Simulation summary

[vdW-DF-cx] Na4Br3F in Pm-3m (remark: doubtful: the cell and its end members may not have kept one structure): energy of mixing from NaF and NaBr in the Fm-3m structure = 128.2 meV/atom